compound & system & method & remark & magnitude of the difference between its faces' vacuum levels [eV] \\
\hline
m-Hf0.5Zr0.5O2 (110) slab in vacuum (P21/c, 8 cation layers) & alternating planes of hafnium and zirconium, uptake of 3 HF per 38 Å² cell on each face & LDA on r²SCAN+rVV10 geometries & not checked against measurements; sensitive to the arrangement of H & 0.10 \\